RPBE gives O diffusion along the Σ5 (001) twist grain boundary in fcc Rh (remark: the same calculation in r2SCAN missed its lab check) an activation energy including any defect formation (along [310]) of 1.03 eV, an activation energy including any defect formation (along [-130]) of 1.03 eV, an activation energy in the easiest direction minus the bulk's of -0.30 eV and an activation energy in the easiest direction minus the bulk's, plus the segregation energy of -1.57 eV.